Simulation summary

## N(CH3)2-precovered (3.9 nm⁻²), Si-terminated NbSi2(10-12) with adsorbed SiHCl2, 1.53 nm² of surface per periodic cell
optB88-vdW//rev-vdW-DF2 results
remark: the same calculation in rev-vdW-DF2 missed its lab check on clean surfaces; the surface itself rearranges; the layer rearranges into a higher form than its reference, and a lower one may exist
formation energy relative to HCl(g), SiH4(g) and H2(g): -1.78 eV
adsorption energy penalty vs. the clean surface (positive = weaker binding): 0.73 eV

## amorphous indium gallium zinc oxide (In:Ga:Zn = 4:1:1 in atomic ratio) with interstitial fluorine, site where it relaxes to a fluoride ion in the -1 charge state, F coordinated to two In (2.15, 2.16 Å) and one Zn (2.48 Å), Fermi level at the CBM, referenced to ½F2
HSE06 (relaxed in HSE06) results
remark: a learned potential made the glass; not checked against measurements; one site in one model; includes a lasting rearrangement of the glass
E_f (q = -1): -3.14 eV

## SiHI2* on Si-terminated C54-TiSi2(111) precovered by I* at 5.9 nm⁻², 1.36 nm² of surface per periodic cell
rev-vdW-DF2 results
remark: this method missed its lab check on clean surfaces; the surface itself rearranges; the layer rearranges into a higher form than its reference, and a lower one may exist; the layer has a lower arrangement that the search missed
formation energy relative to HI(g), SiH4(g) and H2(g): -1.68 eV
adsorption energy penalty vs. the clean surface (positive = weaker binding): 0.80 eV

## SiH2OC(CH3)(CHC(CH3)(O)) adsorbed on Rh(100)
optB88-vdW//rev-vdW-DF2 results
remark: the same calculation in rev-vdW-DF2 missed its lab check; some starts fell apart, so it may be short-lived
formation energy referenced to gas-phase CH4, H2O, SiH4 and H2: 1.90 eV

## amorphous indium gallium zinc oxide (In:Ga:Zn = 2:3:1 in atomic ratio) with interstitial fluorine, site where it relaxes to a fluoride ion in charge state -1, F coordinated to two In atoms at 2.12 and 2.17 Å, EF at the CBM, relative to ½F2
HSE06 (relaxed in HSE06) results
remark: a learned potential made the glass; not checked against measurements; one site in one model; includes a lasting rearrangement of the glass; the glass itself moved as HSE06 relaxed it
E_f (q = -1): -2.73 eV

## H_i close to the Ge(001)–HfO2 boundary, 0.4 Å into the Ge from interface 2, the lower (001) face of Ge against HfO2, bonded to 1 O at charge +1, bonded to 1 O at charge -1, Fermi level at the VBM of Ge, against H2 molecules
hybrid DFT (HSE06) results
remark: one site in one model; its rebonding leaves an atom further out short of a bond; not checked against measurements
E_f (q = 0): 1.68 eV

## amorphous indium tin zinc oxide (In:Sn:Zn = 3:1:2 in atomic ratio) with interstitial hydrogen, mean over sites, Fermi level at the conduction band minimum, against ½H2
HSE06 (relaxed in HSE06) results
remark: a learned potential made the glass; not checked against measurements; some of its traps are shallow in r2SCAN, and may ionise in a larger cell
E_f (q = -1): 0.70 eV

## interstitial F in amorphous InGaZnO4 of low density (5.53 g/cm³), mean over 3 sites with 1 In + 1 Ga around the defect's anion, Fermi level at the conduction band minimum, against ½F2
hybrid DFT (HSE06) results
remark: a learned potential made the glass; not checked against measurements
E_f (q = -1): -3.32 eV

## HCO adsorbed on Ru(0001) precovered with 1.3 hfac per nm², 1.59 nm² cell, hfac: hexafluoroacetylacetonate
RPBE//rev-vdW-DF2 results
remark: the same calculation in rev-vdW-DF2 missed its lab check on clean surfaces
formation energy relative to CH4(g), H2O(g) and H2(g): 1.89 eV

## interstitial O near the interface of Al2O3 on 4H-SiC(0001), 0.4 Å into the amorphous Al2O3 from interface 2, the C face, (000-1), of 4H-SiC against Al2O3, bonded to 1 C + 2 Si at charge +2, bonded to 1 Al + 1 C at charge -2, Fermi level at the VBM of 4H-SiC, against O2 molecules
hybrid DFT (HSE06) results
remark: one site in one model; its depth differs with its charge; not checked against measurements
E_f (q = +2): -2.50 eV

## HfHNF adsorbed on HfN(100) exposing both Hf and N atoms
r2SCAN+rVV10//rev-vdW-DF2 results
remark: the same calculation in rev-vdW-DF2 missed its lab check
ΔEf [Hf(s), HF(g), NH3(g), H2(g) reference]: -3.87 eV

## hfac adsorbed on Al-terminated θ-CuAl2(001) precovered with 8.2 F per nm², 1.83 nm² cell, hfac: hexafluoroacetylacetonate
optB88-vdW//rev-vdW-DF2 results
remark: the same calculation in rev-vdW-DF2 missed its lab check on clean surfaces; the surface itself rearranges; the layer rearranges into a lower form than its reference; an adsorbed state may be short-lived; may include a further rebuilding of the surface
formation energy referenced to gas-phase H2O, CH4, HF and H2: 6.25 eV
adsorption energy penalty vs. the clean surface (positive = weaker binding): 0.61 eV